When the (100) surface plane of PdLa2BaO5 (P4/mbm) (top layer La, then 2 O) is calculated with r2SCAN meta-GGA, the out-of-plane displacement of outer lanthanum atoms (positive away from the slab centre) is -0.40 angstrom.
When the (100) surface of Ca4O(PO4)2 (P21) (ending in Ca (out of CaO) over Ca, O (out of CaO), 2 O and O, from the bulk band edges) is calculated with r2SCAN meta-GGA, the VBM depth below vacuum is 4.93 eV.
When Zn vacancy in CaZn3O4 (Cm) (site 2a at 0.24 0 0.89) is calculated with r2SCAN with HSE06 band edges (remark: further charges may be stable), the emission FWHM at 300 K for electron capture in charge state -1 is 0.48 eV.
We ran r2SCAN with HSE06 band edges on Mn_Hf in distorted perovskite calcium hafnium sulfide (remark: further charges may be stable) and found that its ZPL of the conduction-band-to-defect transition (initial charge state -1) is 1.32 eV, its Franck–Condon relaxation energy on electron trapping by the -1 charge state is 0.49 eV, its mean energy of the phonons coupled to electron capture by a center of charge -1 is 37 meV, its HR factor S, lower limit (e⁻ capture, charge state -1) is 13.2, its classical energy barrier to non-radiative electron capture by the defect in charge state -1 is 0.35 eV and its free-to-bound emission peak (radiative electron capture, initial q = -1) is 0.83 eV.
When P on Ge's site next to P on Ge's site in zinc-blende SiGe (F-43m) (an ordered alloy) is calculated with HSE06 hybrid DFT (remark: P_Ge–P_Ge(0) can rearrange into a lower defect; P_Ge–P_Ge can rearrange into a lower defect), the association energy (Fermi level at the conduction band minimum, positive if bound) is -0.05 eV and the association energy (neutral defects, positive if bound) is -0.05 eV.
When N_O in zinc silicate phase II (defect formation energy minimized over growth conditions) is calculated with r2SCAN with HSE06 band edges, the formation energy with the Fermi level at midgap is 2.17 eV.
We ran r2SCAN meta-GGA on the (100) surface plane of body-centered cubic zirconium (top layer Zr, then Zr) and found that its surface energy per unit area is 1.50 J/m2. Experiment gives Zr (α (hcp), P63/mmc) a mean surface energy of 1.9 J/m².
When the (101) surface of MgZr3N4 (I4/mmm) (ending in ZrN over ZrN and ZrN) is calculated with r2SCAN meta-GGA, the workfunction is 2.29 eV.
We ran r2SCAN meta-GGA on a nearest-neighbor Si_Y–Si_Y pair in cubic yttrium oxide (remark: the host may rearrange around Si_Y–Si_Y(+4)) and found that its association energy (Si_Y²⁺ + Si_Y²⁺ → (Si_Y–Si_Y)⁴⁺, positive if bound) is 0.25 eV.
When the (001) surface plane of Cu3Y2Ca (P4/mmm) (top layer Cu, then Y and, on the other side, top layer Ca, then Cu) is calculated with r2SCAN meta-GGA, the surface energy γ̄ (mean of top and bottom surfaces) is 1.10 J/m2 and the tensile surface stress averaged over both faces and all in-plane directions is 0.2 N/m.
We ran r2SCAN with HSE06 band edges on Dy_Zr in ZrMg6O8 (Fm-3m) (remark: further charges may be stable; The perfect crystal gains by a distortion that a defect or a carrier set off in another calculation, so it is probably unstable at 0 K, and these numbers are for the undistorted form) and found that its emission FWHM at 300 K for electron capture in charge state 0 is 0.63 eV.
When Cr3Sr2As2O2 (I4/mmm) is calculated with r2SCAN meta-GGA, the shortest Cr–O bond length is 2.02 angstrom, the shortest Cr–As bond length is 2.54 angstrom and the shortest Sr–O bond length is 2.61 angstrom.